Simulation summary

We ran PBEsol ΔSCF on r2SCAN+rVV10 geometries on a surface O atom (bonded to H and 2 Al, and to Al of the adsorbate; 0.1 Å above the adsorbate-free surface's top heavy atom; one of 2 alike) beside the adsorbed product of the step O-H* + AlCl3 → O-AlCl2* + HCl on hydroxylated α-Al2O3(0001), with 15.3 bridging OH per nm² (coverage 0.73 per nm²) (remark: its lab check passed, but had no case like this; the product may have lower forms) and found that its O 1s core-level binding energy (CLBE, from the surface's pre-adsorption vacuum level, aligned to one measured peak) is 536.55 eV and its binding energy offset of the oxygen 1s photoemission peak from the substrate's own peak is 2.21 eV.
When a surface O atom (bonded to H and Si, and to Hf of the adsorbate; donating an H bond to O; level with the adsorbate-free surface's top heavy atom) beside the adsorbed product of the step O-HfCl3* + H2S → O-HfCl2(SH)* + HCl (earlier: HfCl4 binds at O-H and loses Cl as HCl) on (101) face of alpha-cristobalite SiO₂ carrying 4.9 hydroxyls per square nanometre as single silanols (coverage 0.61 per nm²) is calculated with r2SCAN ΔSCF on r2SCAN+rVV10 geometries (remark: its lab check passed, but had no case like this; the product may have lower forms), the O 1s core-level binding energy (CLBE, from the surface's pre-adsorption vacuum level, aligned to one measured peak) is 539.45 eV, the binding energy offset of the oxygen 1s photoemission peak from the substrate's own peak is 1.48 eV, the initial-state component of the O 1s binding energy shift with respect to the substrate line is 1.38 eV and the final-state (screening) contribution to the O 1s binding energy shift from the substrate line is 0.10 eV.
We ran HSE06 ΔSCF on r2SCAN+rVV10 geometries on an O atom (in CH3O3S; bonded to S, and to Zr of the surface; one of 3 alike) of the adsorbed product of the step OH* + MeSO3H → O3SMe* + H2O on surface-hydroxylated m-ZrO₂(1̄11) (4.5 OH_br/nm²) (coverage 0.75 per nm²) (remark: its lab check passed, but had no case like this; the product may have lower forms) and found that its O 1s core-level binding energy (CLBE, from the surface's pre-adsorption vacuum level, aligned to one measured peak) is 537.13 eV and its binding energy offset of the oxygen 1s photoemission peak from the substrate's own peak is 2.50 eV.
We ran PBEsol ΔSCF on r2SCAN+rVV10 geometries on a surface O atom (bonded to 2 Hf, and to Hf of the adsorbate; 0.7 Å below the adsorbate-free surface's top heavy atom) beside the adsorbed product of the step O-Hf(NEtMe)3* + H2O → O-Hf(NEtMe)2(OH)* + HNEtMe (earlier: Hf(NEtMe)4 binds at O-H and loses NEtMe as HNEtMe) on surface-hydroxylated m-HfO₂(001) (7.6 OH_br/nm²) (coverage 0.95 per nm²) (remark: its lab check passed, but had no case like this; the product may have lower forms) and found that its O 1s core-level binding energy (CLBE, from the surface's pre-adsorption vacuum level, aligned to one measured peak) is 534.89 eV and its binding energy offset of the oxygen 1s photoemission peak from the substrate's own peak is -0.51 eV.
We ran RPBE ΔSCF on r2SCAN+rVV10 geometries on an O atom (bonded to H and C, and to 2 Mo of the surface) of intact adsorbed EtOH on bare Mo(110) (coverage 0.89 per nm²) and found that its BE(O 1s) relative to the Fermi edge with single-line experimental calibration is 533.74 eV.
When an O atom (bonded to Mo; one of 2 alike) of intact adsorbed MoO2Cl2 on silicon (100) surface (2×1) whose dimers each carry one hydrogen atom and one NH₂ group, with all the groups on the same side of the row (coverage 0.85 per nm²) is calculated with r2SCAN ΔSCF on r2SCAN+rVV10 geometries (remark: its lab check passed, but had no case like this; at best metastable, as a reacted form is lower; less sure, as electrons probably drifted into a level that the hole pulls down), the O 1s core-level binding energy (CLBE, from the surface's pre-adsorption vacuum level, aligned to one measured peak) is 534.77 eV.
When an O atom (bonded to H and C) of gaseous trifluoroacetic acid (CF3COOH) (isolated molecule) is calculated with r2SCAN ΔSCF on r2SCAN+rVV10 geometries, the O 1s binding energy (referenced to the vacuum level, calibrated to one measured line) is 541.36 eV, the O 1s binding energy shift relative to O bonded to 2 H in gas-phase H₂O is 1.46 eV, the initial-state O 1s chemical shift referenced to O bonded to 2 H atoms in the free H₂O molecule is 2.46 eV and the O 1s final-state shift (screening part only) vs. O bonded to 2 H in H₂O(g) is -1.00 eV.
When a surface O atom (bonded to Ga, and to W of the adsorbate; 0.2 Å below the adsorbate-free surface's top heavy atom) beside intact adsorbed WF6 on InGaZnO₄ (amorphous, bare surface) (coverage 0.86 per nm²) is calculated with PBEsol ΔSCF on r2SCAN+rVV10 geometries (remark: its lab check passed, but had no case like this; one small patch, and a learned potential made the glass; partly dissociated, with a bond stretched by over 18%; a bond of the surface opens), the O 1s core-level binding energy (CLBE, from the surface's pre-adsorption vacuum level, aligned to one measured peak) is 537.87 eV and the binding energy offset of the oxygen 1s photoemission peak from the substrate's own peak is 1.79 eV.
We ran r2SCAN ΔSCF on r2SCAN+rVV10 geometries on an O atom (bonded to 3 Si of the surface) of reacted O3 (split into 2 × O (on Si) and O (on Co and Si)) on clean Si-Co-Si trilayer-terminated CoSi₂(111) (coverage 0.91 per nm²) (remark: its lab check passed, but had no case like this; other products may be lower) and found that its BE(O 1s) relative to the Fermi edge with single-line experimental calibration is 531.29 eV.
We ran r2SCAN ΔSCF on r2SCAN+rVV10 geometries on an O atom (bonded to 3 Ru of the surface; one of 2 alike) of reacted O2 (split into 2 × O (on Ru)) on bare (0001)-oriented ruthenium surface (coverage 0.99 per nm²) (remark: other products may be lower) and found that its BE(O 1s) relative to the Fermi edge with single-line experimental calibration is 530.15 eV.